HSEsol+SOC gives In$_{3}$BP$_{3}$Sb (No. 38) a calculated bandgap of 0.81 eV.
TPSS predicts that Al$_{4}$PSb$_{3}$ (No. 38) has a calculated bandgap of 0.56 eV.
HSE06 predicts that Al$_{3}$B$_{2}$As$_{5}$ (No. 160) (on the lattice of Ga3B2As5) has a calculated bandgap of 1.26 eV.
HSE06 gives zinc metagermanate (ZnGeO$_{3}$) (No. 15) a calculated bandgap of 3.87 eV.
HISS predicts that Cd$_{3}$Hg$_{2}$Se$_{2}$Te$_{3}$ (No. 160) has a calculated bandgap of 0.47 eV.
LDA+U predicts that SrCoS$_{2}$O$_{8}$ (No. 12) has a calculated bandgap of 2.96 eV.
PBEsol+DMFT gives TaAgCo$_{4}$ (No. 216) a calculated bandgap of 0.00 eV.
HISS gives CoPdNi$_{2}$ (No. 160) (+2.4% biaxial strain in the (0001) plane, other dimensions held) (remark: doubtful: the cell isn't fully relaxed) a calculated bandgap of 0.00 eV.